Computed values

With PBEsol, we obtain for Pb2Ti2P3F3 [Pmmm] (-3% biaxial strain in the (001) plane) a lattice constant a of 3.806 Å, a lattice constant b of 4.803 Å, a lattice constant c of 9.115 Å, a density of 6.578 g/cm³, a mean distance to the nearest neighbour of 2.305 Å and a shortest distance from Pb to its first shell of neighbours of 2.863 Å.
With PBE+D3(BJ), we obtain for NbPtTe4 [P2/m] (at 4.5 GPa) a volume of 24.0 Å³/atom.
With PBEsol, we obtain for fluorite-type TbH2 (-0.75% (111) biaxial strain) (remark: not the ground state) a net magnetic moment of 1.98 μB/atom.
With r2SCAN, we obtain for Ir7Pt [Cmmm] (+1.2% (010) biaxial strain) a volume of 14.6 Å³/atom.
Calculations on MnB4 [Immm] (↑↓↑↓ spin stacking of (001) planes) with PBEsol yield a net magnetic moment of 0.00 μB/atom.
Calculations on NiAs-type AlAs [P63/mmc] with PET-MAD-S 1.6 (machine-learned potential) yield a shear modulus (Hill average) of 28.69 GPa, a Young's modulus (Hill average) of 77.80 GPa, an elastic constant C11 of 143.4 GPa, an elastic constant C12 of 63.63 GPa, an elastic constant C13 of 58.14 GPa and an elastic constant C33 of 162.4 GPa. When AlAs (F-43m) is measured, the shear modulus is 44 GPa and the Young's modulus is 116 GPa.
With PBEsol, we obtain for WMo3 [P2/m] (+2.4% uniaxial strain along [001], other dimensions held) a calculated band gap of 0.00 eV.
With PBEsol, we obtain for SnGe3Si2N8 [Pm] (uniaxial ε_[100] = -1.5%, ε_⊥ = 0) a mean distance to the nearest neighbour of 1.794 Å, a shortest distance from Si to its first shell of neighbours of 1.703 Å and a longest distance from Si to its first shell of neighbours of 1.802 Å.
Calculations on HfMoN2 [P-3m1] (-3% (10-10) biaxial strain) with PBE (remark: doubtful) yield a mean Fermi velocity of 3.347 10⁵ m/s.
Calculations on TaW2N3 [P-6m2] with PET-OMat-S (machine-learned potential) (remark: without LO-TO splitting) yield a highest zone-center phonon frequency of 486 cm-1.
With GLLB-SC, we obtain for Zn4SSe2Te [P3m1] a hole mass (harmonic mean over directions) of 0.304 m_e.
With PBE, we obtain for Mn2CO [P-6m2] (remark: doubtful) a density of states within about 0.2 eV of the Fermi level of 0.242 states/eV per atom and a spin polarisation near the Fermi level of -53.04 %.
Calculations on Ba3SrTa2O9 [P-3m1] (+2% (11-20) biaxial strain) with AM05 yield a calculated band gap of 3.35 eV.
Calculations on MgHg3Ge2Se8 [C2] (+1.6% biaxial strain in (001), no Poisson relaxation) with PBEsol+D3(BJ) yield a mean electron effective mass of 0.06 m_e.
With PBE, we obtain for ScInAl2N4 [P-42m] a formation energy of -1.04 eV/atom.
With r2SCAN, we obtain for ScGaO3 [P6_3/mmc] (-2.4% (11-20) biaxial strain) an energy relative to the unstrained cell of 11.98 meV/atom and a mean in-plane stress, positive in tension of -7.213 GPa.